Compound & System & Method & Remark & Result \\
\hline
wurtzite GaN with Be on 25% of the cation sites and Sn on 25% of the cation sites & stress-free, one quasi-random Ga24Be12Sn12N48 cell & HSE06 on r2SCAN+rVV10 geometries & this method missed its lab check & calculated bandgap (counting any defect levels) 2.2 eV \\
antipolar orthorhombic (Pbca) Hf0.5Zr0.5O2 with Gd on 12.5% of the cation sites and compensating vacancies on 3.12% of the O sites & clamped to the polar phase's (111) plane at -2% biaxial strain, in its own lowest orientation, one quasi-random Hf14Zr14Gd4O62 cell & HSE06 on r2SCAN+rVV10 geometries & not checked against measurements; 4f levels left out & calculated bandgap (counting any defect levels) 5.4 eV \\
layered perovskite Sr$_5$Ti$_4$O$_{13}$ (Ruddlesden-Popper) with 1 Al and 1 Nb in place of Ti for every 2 formula units & minimum-energy configuration among those examined, symmetry C2, at zero applied stress & HSE06 on r2SCAN+rVV10 geometries & not checked against measurements & calculated bandgap 3.4 eV \\
bilayer of α-In2Se3-type Ga2Te3 (fourfold side up) on α-In2Se3-type Ga2Te3 (fourfold side down) in AbBcA BcAaB stacking & site letters run upward through the stack, cations lowercase and anions uppercase & rev-vdW-DF2 with spin-orbit coupling & not checked against measurements; rough, as the gap is nearly or fully closed; a layer's own planes slip at some shifts, so it may keep its form only by symmetry; a negative gap means that bands overlap & calculated bandgap 0.0 eV \\
polar orthorhombic (Pca21) HfO2 with Eu on 6.25% of the cation sites and compensating vacancies on 1.56% of the O sites & stress-free, one quasi-random Hf30Eu2O63 cell & HSE06 on r2SCAN+rVV10 geometries & not checked against measurements; 4f levels left out & calculated bandgap (counting any defect levels) 4.9 eV \\
antipolar orthorhombic (Pbca) HfO2 with Si on 3.12% of the cation sites and Sn on 3.12% of the cation sites & stress-free, one quasi-random Hf30SiSnO64 cell & HSE06 on r2SCAN+rVV10 geometries & not checked against measurements & calculated bandgap (counting any defect levels) 5.5 eV \\
polar o-ZrO$_2$ with 6.25% of the cations replaced by Ga and 1.56% of the O sites left vacant as compensation & 0% biaxially strained (111) film, disorder represented by a single Zr$_{30}$Ga$_2$O$_{63}$ SQS, concerted polarization flip via Pbcm as the oxygens pass between cations from one side of their plane to the other & HSE06 on r2SCAN+rVV10 geometries & - & calculated bandgap (at the transition state) 5.0 eV \\
ZrO$_2$ in the tetragonal P42/nmc structure with 1.56% N and 1.56% Cl on the anion sublattice & fully relaxed Zr$_{32}$O$_{62}$NCl supercell & HSE06 on r2SCAN+rVV10 geometries & not checked against measurements & calculated bandgap (counting any defect levels) 5.3 eV \\
layered hexagonal ZnO with La donors on 8.33% of the cation sublattice and compensating metal-site vacancies on 4.17% of it, flat layers imposed & zero pressure, one Zn$_{42}$La$_4$O$_{48}$ SQS & DFT (LDA) & the same calculation in HSE06 missed its lab check & calculated bandgap (counting any defect levels) 1.0 eV \\
wurtzite AlN alloyed with Mg and Ti at 16.7% and 16.7% of the cation sites, respectively & (0001) film, +3% biaxial strain, one Al$_{32}$Mg$_8$Ti$_8$N$_{48}$ SQS, lowest-barrier unconstrained switching path found, 48 f.u. & HSE06 on r2SCAN+rVV10 geometries & - & calculated bandgap (at the transition state) 2.2 eV \\
bilayer of GaSe-type Ga2SSe (Se-Ga-Ga-S from the bottom) on GaS in AbbA CaaC stacking & stacking sequence read from the bottom up, capital letters denote anions, lattice-matched by strain & HSE06 on r2SCAN+rVV10 geometries & not checked against measurements & calculated bandgap 2.7 eV \\
monoclinic (P21/c) HfO2 with Ba on 3.12% of the cation sites and Ta on 6.25% of the cation sites & stress-free, one quasi-random Hf29Ta2BaO64 cell & DFT-PBEsol & not checked against measurements & calculated bandgap (counting any defect levels) 3.3 eV \\
(B, Gd) co-doped layered hexagonal AlN with 4.17% B and 4.17% Gd on the cation sites, layers held flat & zero pressure, one Al$_{44}$B$_2$Gd$_2$N$_{48}$ SQS & DFT-r2SCAN & the same calculation in HSE06 missed its lab check; 4f levels left out & calculated bandgap (counting any defect levels) 3.3 eV \\
a bilayer of GaSe-type In2SSe (S-In-In-Se from the bottom) in AbbA CbbC stacking & sites lettered from the bottom, anions in capitals & HSE06 on r2SCAN+rVV10 geometries & not checked against measurements & calculated bandgap 2.0 eV \\
AbC BaC-stacked HfSSe on HfSe$_2$, with HfSSe ordered S-Hf-Se from the bottom & stacking sequence read from the bottom up, capital letters denote anions, lattice-matched by strain & HSE06 on r2SCAN+rVV10 geometries & not checked against measurements & calculated bandgap 1.2 eV \\
polar o-ZrO$_2$ with 12.5% of the cations replaced by Gd and 3.12% of the O sites left vacant as compensation & epitaxially strained to the (111) plane of the polar phase at 0% biaxial strain, in its own lowest-energy orientation, single Zr$_{28}$Gd$_4$O$_{62}$ SQS & HSE06 on r2SCAN+rVV10 geometries & not checked against measurements; 4f levels left out & calculated bandgap (counting any defect levels) 5.0 eV \\